Simulation summary

Within r2SCAN+U, Ag3Ni2F7 (Amm2) is found to have a mean atomic volume of 13.0 Å^3/atom. NiCoFe₄O₈ (R3m) was studied in r2SCAN+U, where its formation energy from the elements equals -1.53 eV/atom. LiNi2F6 (P312) was studied in r2SCAN+U, where its formation energy from the elements equals -2.27 eV/atom. ilmenite-type MgSnO₃ (R3̄) was studied in DD-r2SCANH with spin-orbit coupling, where its theoretical band gap equals 6.08 eV. When MgSnO3 (phase not stated) is measured, the optical gap is 3.38 eV (film, direct allowed, spray-deposited from 1:1 Mg:Sn solution, annealed at 500 C, Tauc plot). α-quartz BeF₂ was studied in DFT (PBEsol), where its theoretical band gap equals 8.38 eV. Within r2SCAN+D4, BiAu₃S₃ (P3̄m1) is found to have a net magnetization of 0.00 μ_B/atom. RbNaTe (P4/nmm) was studied in r2SCAN meta-GGA, where its density equals 3.48 g/cm³, its E_hull (compound itself excluded from the hull) equals -44 meV atom⁻¹ and its cohesive energy equals 2.58 eV/atom. Within r2SCAN+rVV10, LuOCl (R3̄m) is found to have a net magnetization of 0.00 μ_B/atom. rock-salt InN (Fm-3m) was studied in r2SCAN meta-GGA, where its formation energy from the elements equals 0.07 eV/atom. Experimentally, InN (wurtzite, P63mc) has a formation enthalpy of -21 kJ/mol, or -0.109 eV/atom (298 K). Within r2SCANh, PbThO₂(TeO₃) (Cm) is found to have a mean atomic volume of 16.8 Å^3/atom. Within r2SCAN meta-GGA, ThMnNi₄ (P6₃mc) is found to have a theoretical band gap of 0.00 eV. Within DFT (PBE), cubic perovskite CsYbF₃ is found to have a formation energy from the elements of -3.29 eV/atom.